{"formula": "Hf2N", "sg": "#136", "case": "(001) plane strained biaxially by +1.5%", "xc": "PBEsol", "remark": "doubtful", "elastic strain energy [meV atom⁻¹]": 8.944}
{"formula": "fcc Cu", "case": "(110) plane strained biaxially by +1.5%", "xc": "EAM (force field)", "elastic strain energy [meV atom⁻¹]": 4.200, "average in-plane stress (tensile positive) [GPa]": 3.689}
{"formula": "GaInSSe", "sg": "#187", "case": "-1% axial strain in the [0001] direction", "xc": "SevenNet-0+D3(BJ) (machine-learned potential)", "elastic strain energy [meV atom⁻¹]": 0.255, "σ (uniaxial, tension positive) [GPa]": -0.326}
{"formula": "GeO8Si2Sn", "sg": "#1", "case": "+1.6% axial strain in the [001] direction", "xc": "rigid-ion Morse (force field)", "elastic strain energy [meV atom⁻¹]": 1.951, "σ (uniaxial, tension positive) [GPa]": 2.198}